DFT results

According to DFT (PBEsol), InZnVF$_{6}$ [P312, #149] has a lowest optical phonon at the zone centre (negative if imaginary) of -729.2 cm⁻¹.
At the DFT (r2SCAN) level, Ag$_{2}$CdGeSe$_{2}$Te$_{2}$ [Fmm2, #42] shows a lowest optical phonon at the zone centre (negative if imaginary) of 22.30 cm⁻¹.
According to PET-OMAD-S (machine-learned potential), Zr$_{4}$Sn$_{2}$CN [P$\bar{3}$m1, #164] has a lowest optical phonon at the zone centre (negative if imaginary) of 63.04 cm⁻¹.
According to DFT (PBEsol), Y$_{4}$N$_{2}$Te$_{3}$ [C2/m, #12] has a lowest optical phonon at the zone centre (negative if imaginary) of 47.44 cm⁻¹.